Calculated properties

According to r2SCAN+rVV10, KPuGeS3 (space group P21/m) has a site-projected magnetic moment of Pu of 4.70 μB.
At the r2SCAN+U level, TlCeIn2I6 (space group R3) shows a site-projected magnetic moment of Ce of 1.03 μB.
At the r2SCAN+U level, CsFePuCl6 (space group C2, no. 5) shows a site-projected magnetic moment of Fe of -3.62 μB and a site-projected magnetic moment of Pu of 4.71 μB.
At the r2SCAN+U level, TlGaUCl6 (space group P-31c, no. 163) shows a site-projected magnetic moment of U of 1.89 μB.